Computed values

| Compound | Space group | Case | Functional | Remark | Result |
|---|---|---|---|---|---|
| triclinic potassium gold cadmium selenide (KAuCdSe2) | P-1 | Ba substitutional on K (BaK), substituted fraction x = 1/6 | mBEEF | doubtful: it includes the strain energy of another functional's geometry | substitutional energy -0.3 eV |
| monoclinic Pb7S2Se2Te3 | C2/m | neutral Se-on-S antisite defect (SeS), 42 atoms/cell | HSE06 | - | calculated largest gap near EF 0.887 eV; calculated E_LUMO − E_HOMO 0.887 eV |
| IrNi3B2 | - | (100) film, about 11 Å thick ({111} on the underlying cubic axes), with Co for the outermost Ir | PBEsol | - | total magnetic moment per atom 0.1 Bohr magnetons per atom |
| tetragonal niobium ruthenium silicide (NbRu3Si2) | P4/mmm | Ni substitutional on Ru (NiRu) (13-fold site), substituted fraction x = 1/12 | PBEsol | - | density of states within about 0.4 eV of the Fermi energy 0.521 states/eV per atom |
| tetragonal Ti6Ru4CuRh intermetallic | I4/mmm | - | r²SCAN | - | heat of formation -0.7 eV/atom |
| purple gold (AuAl2) | - | Mo substitutional on Au (MoAu), doped with 25% molybdenum | PBEsol+DMFT | - | maximum dynamically screened moment of a d shell in the paramagnetic state 0.233 Bohr magnetons; max. instantaneous d moment 1.753 Bohr magnetons |
| monoclinic Sc6IrCo5 intermetallic | C2/m | - | BEEF-vdW | doubtful | largest local spin magnetic moment μ_spin 0.448 Bohr magnetons |
| cubic zinc chromium telluride (ZnCr2Te4) | Fd-3m | - | BEEF-vdW | - | density of states within about 0.4 eV of the Fermi energy 0.225 states/eV per atom; spin polarization around the Fermi energy 71.37 %; largest local spin magnetic moment μ_spin 3.085 Bohr magnetons |
| tetragonal NbIr2 intermetallic | I4_1/amd | (101) slab, film thickness 7.7 Å | MACE-MPA-0 (machine-learned potential) | - | surface formation energy 2.8 J m-2 |
| ScRh3B4 | P63/m | neutral Rh vacancy, 32-atom cell | HSE06 | - | density of states within about 0.4 eV of the Fermi energy 0.174 states/eV per atom |
| rhombohedral ordered Cs2S0.5Se0.5 | R-3m | N substitutional on S (NS), substituted fraction x = 1/4 | r²SCAN | - | total spin magnetic moment of the cell 1 Bohr magnetons |
| Ba4Mg5La | P4/mmm | - | SevenNet-0 (machine-learned potential) | - | elastic stiffness c44 14.15 GPa; VRH Poisson's ratio 0.319; isotropic aggregate VP 2.918 km/s; vt (polycrystal) 1.505 km/s; Debye temperature ΘD from the average sound velocity 147.4 K |
| rhombohedral titanium niobium molybdenum carbide (Ti6NbMoC4) | R3m | Pb substitutional on Ti (PbTi) (site 1 of 2), substituted fraction x = 1/12 | vdW-DF2 | doubtful: it includes the strain energy of another functional's geometry | substitutional energy 3.8 eV |
| orthorhombic Au2KPSe4 | I222 | neutral Au vacancy (VAu), 32 atoms/cell | r²SCAN | - | max. displacement of host atoms 0.203 Å |
| Sr3Ca3HfO8 | C2/m | - | PBEsol | - | vt (polycrystal) 3.616 km/s; Debye temperature ΘD from the average sound velocity 476.6 K |
| (001)-oriented tetragonal protactinium tetrachloride surface | I4_1/amd | film thickness 11.2 Å | r²SCAN | - | total magnetic moment per atom 0.2 Bohr magnetons per atom |